[DFT (r2SCAN)] BrCaNYb (#160): field gradient Vzz (Ca) = 1.11 ×10²¹ V/m², field gradient's asymmetry (Ca) = 0.00, quadrupole coupling size (Ca) = 1.09 MHz, highest NQR line (Ca) = 0.234 MHz, field gradient Vzz (N) = 0.89 ×10²¹ V/m², field gradient's asymmetry (N) = 0.00
[r2SCAN+rVV10] CeCsF2Se (#63): field gradient Vzz (Cs) = -4.29 ×10²¹ V/m², field gradient's asymmetry (Cs) = 0.16, quadrupole coupling size (Cs) = 0.356 MHz, highest NQR line (Cs) = 0.076 MHz, field gradient Vzz (Se) = -5.92 ×10²¹ V/m², field gradient's asymmetry (Se) = 0.11
[r2SCAN+rVV10] C4H14N2O16Se6Zn2 (P-1): field gradient Vzz (N) = -2.32 ×10²¹ V/m², field gradient's asymmetry (N) = 0.84, quadrupole coupling size (N) = 1.14 MHz, highest NQR line (N) = 1.10 MHz, field gradient Vzz (Zn) = 1.88 ×10²¹ V/m², field gradient's asymmetry (Zn) = 0.50
[r2SCAN+rVV10] Mg3Se2Te (#9): field gradient Vzz (Te) = -2.37 ×10²¹ V/m², field gradient's asymmetry (Te) = 0.31
[DFT (r2SCAN)] Rh4Zn3Zr2 (#12): field gradient Vzz (Zr) = 3.57 ×10²¹ V/m², field gradient's asymmetry (Zr) = 0.27, quadrupole coupling size (Zr) = 15.2 MHz, highest NQR line (Zr) = 4.49 MHz
[r2SCAN+rVV10] CsOPS2 (#71): field gradient Vzz (O) = 11.1 ×10²¹ V/m², field gradient's asymmetry (O) = 0.81, quadrupole coupling size (O) = 6.88 MHz, highest NQR line (O) = 1.88 MHz, field gradient Vzz (S) = 17.7 ×10²¹ V/m², field gradient's asymmetry (S) = 0.31
[r2SCAN+U] Li4MnPdO6 (C2): field gradient Vzz (Mn) = -0.53 ×10²¹ V/m², field gradient's asymmetry (Mn) = 0.90, quadrupole coupling size (Mn) = 4.26 MHz, highest NQR line (Mn) = 1.15 MHz
[r2SCAN+rVV10] C6F12Te2 (#14): field gradient Vzz (Te) = -122 ×10²¹ V/m², field gradient's asymmetry (Te) = 0.35
[DFT (r2SCAN)] ClH4K5 (#166): field gradient Vzz (Cl) = 1.66 ×10²¹ V/m², field gradient's asymmetry (Cl) = 0.00, quadrupole coupling size (Cl) = 3.29 MHz, highest NQR line (Cl) = 1.64 MHz
[DFT (r2SCAN)] AgGa2Sc5 (#140): field gradient Vzz (Ag) = -3.53 ×10²¹ V/m², field gradient's asymmetry (Ag) = 0.00, field gradient Vzz (Ga) = 3.93 ×10²¹ V/m², field gradient's asymmetry (Ga) = 0.80, quadrupole coupling size (Ga) = 16.3 MHz, highest NQR line (Ga) = 8.95 MHz
[DFT (r2SCAN)] B2CeO6Rb2 (#166): field gradient Vzz (Rb) = 4.03 ×10²¹ V/m², field gradient's asymmetry (Rb) = 0.00, quadrupole coupling size (Rb) = 13.0 MHz, highest NQR line (Rb) = 6.51 MHz, field gradient Vzz (Ce) = 3.37 ×10²¹ V/m², field gradient's asymmetry (Ce) = 0.00
[r2SCAN+rVV10] Ac2GeTe (#166): field gradient Vzz (Ac) = 2.49 ×10²¹ V/m², field gradient's asymmetry (Ac) = 0.00, field gradient Vzz (Ge) = 1.54 ×10²¹ V/m², field gradient's asymmetry (Ge) = 0.00, quadrupole coupling size (Ge) = 7.28 MHz, highest NQR line (Ge) = 1.21 MHz
[DFT (r2SCAN)] Au5LaSc4 (#123): field gradient Vzz (La) = -17.6 ×10²¹ V/m², field gradient's asymmetry (La) = 0.00, quadrupole coupling size (La) = 87.6 MHz, highest NQR line (La) = 18.8 MHz
[DFT (r2SCAN)] B2Ba2Mg2O10Te (#64): field gradient Vzz (Ba) = -15.0 ×10²¹ V/m², field gradient's asymmetry (Ba) = 0.71, quadrupole coupling size (Ba) = 85.5 MHz, highest NQR line (Ba) = 46.2 MHz, field gradient Vzz (Mg) = 0.83 ×10²¹ V/m², field gradient's asymmetry (Mg) = 0.68
[DFT (r2SCAN)] CoPtTi2 (#10): field gradient Vzz (Co) = 3.98 ×10²¹ V/m², field gradient's asymmetry (Co) = 0.79, quadrupole coupling size (Co) = 40.4 MHz, highest NQR line (Co) = 8.08 MHz
[DFT (r2SCAN)] Ag2LuO4Sc (#164): field gradient Vzz (Ag) = -19.7 ×10²¹ V/m², field gradient's asymmetry (Ag) = 0.00, field gradient Vzz (Lu) = 16.6 ×10²¹ V/m², field gradient's asymmetry (Lu) = 0.00, quadrupole coupling size (Lu) = 1400 MHz, highest NQR line (Lu) = 300 MHz
[r2SCAN+rVV10] RbTl2TaCl8 (P2/m): field gradient Vzz (Ta) = -10.9 ×10²¹ V/m², field gradient's asymmetry (Ta) = 0.21, quadrupole coupling size (Ta) = 836 MHz, highest NQR line (Ta) = 178 MHz
[DFT (r2SCAN)] O3PbTi (#148): field gradient Vzz (Pb) = -26.7 ×10²¹ V/m², field gradient's asymmetry (Pb) = 0.00, field gradient Vzz (Ti) = 0.80 ×10²¹ V/m², field gradient's asymmetry (Ti) = 0.00, quadrupole coupling size (Ti) = 4.79 MHz, highest NQR line (Ti) = 1.03 MHz
[r2SCAN+rVV10] FrZnCmS3 (Cmcm): field gradient Vzz (Fr) = 15.4 ×10²¹ V/m², field gradient's asymmetry (Fr) = 0.61, field gradient Vzz (Zn) = -5.11 ×10²¹ V/m², field gradient's asymmetry (Zn) = 0.02, quadrupole coupling size (Zn) = 15.1 MHz, highest NQR line (Zn) = 4.52 MHz
[DFT (r2SCAN)] AgGa11In17 (#8): field gradient Vzz (Ag) = 1.56 ×10²¹ V/m², field gradient's asymmetry (Ag) = 0.24
[DFT (r2SCAN)] Ce2N3Y (#71): field gradient Vzz (Y) = 1.65 ×10²¹ V/m², field gradient's asymmetry (Y) = 0.43
[DFT (r2SCAN)] Bi2O7TaY (#74): field gradient Vzz (Y) = 14.7 ×10²¹ V/m², field gradient's asymmetry (Y) = 0.24, field gradient Vzz (Ta) = 15.3 ×10²¹ V/m², field gradient's asymmetry (Ta) = 0.88, quadrupole coupling size (Ta) = 1176 MHz, highest NQR line (Ta) = 231 MHz
[r2SCAN+U] Br4Cl2Rb2U (#12): field gradient Vzz (Rb) = -1.28 ×10²¹ V/m², field gradient's asymmetry (Rb) = 0.11, quadrupole coupling size (Rb) = 4.14 MHz, highest NQR line (Rb) = 2.07 MHz, field gradient Vzz (Br) = 7.91 ×10²¹ V/m², field gradient's asymmetry (Br) = 0.37
[DFT (r2SCAN)] AsCaPPd2 (#139): field gradient Vzz (Ca) = 0.53 ×10²¹ V/m², field gradient's asymmetry (Ca) = 0.00, quadrupole coupling size (Ca) = 0.520 MHz, highest NQR line (Ca) = 0.111 MHz, field gradient Vzz (As) = -12.2 ×10²¹ V/m², field gradient's asymmetry (As) = 0.00
[DFT (r2SCAN)] AgIr4S8 (#12): field gradient Vzz (Ag) = -19.2 ×10²¹ V/m², field gradient's asymmetry (Ag) = 0.08
[DFT (r2SCAN)] Co2La4Mg5 (#10): field gradient Vzz (Co) = 5.02 ×10²¹ V/m², field gradient's asymmetry (Co) = 0.97, quadrupole coupling size (Co) = 51.0 MHz, highest NQR line (Co) = 9.82 MHz
[DFT (r2SCAN)] H2KO3PS (#8): field gradient Vzz (K) = 1.33 ×10²¹ V/m², field gradient's asymmetry (K) = 0.64, quadrupole coupling size (K) = 1.94 MHz, highest NQR line (K) = 1.03 MHz, field gradient Vzz (H) = 2.21 ×10²¹ V/m², field gradient's asymmetry (H) = 0.11
[DFT (r2SCAN)] Ca5Sn3 (#193): field gradient Vzz (Sn) = 20.0 ×10²¹ V/m², field gradient's asymmetry (Sn) = 0.64
[DFT (r2SCAN)] Ni5Si3Y2 (#72): field gradient Vzz (Y) = 0.98 ×10²¹ V/m², field gradient's asymmetry (Y) = 0.58
[DFT (r2SCAN)] In4Mg7Sn (#164): field gradient Vzz (Sn) = -20.0 ×10²¹ V/m², field gradient's asymmetry (Sn) = 0.00
[r2SCAN+rVV10] Cs3O6RbSe2 (#164): field gradient Vzz (Rb) = -1.16 ×10²¹ V/m², field gradient's asymmetry (Rb) = 0.00, quadrupole coupling size (Rb) = 3.76 MHz, highest NQR line (Rb) = 1.88 MHz, field gradient Vzz (Se) = -32.2 ×10²¹ V/m², field gradient's asymmetry (Se) = 0.00
[DFT (r2SCAN)] CoGaMg2 (#194): field gradient Vzz (Mg) = -0.50 ×10²¹ V/m², field gradient's asymmetry (Mg) = 0.19, quadrupole coupling size (Mg) = 2.39 MHz, highest NQR line (Mg) = 0.711 MHz, field gradient Vzz (Co) = -3.90 ×10²¹ V/m², field gradient's asymmetry (Co) = 0.54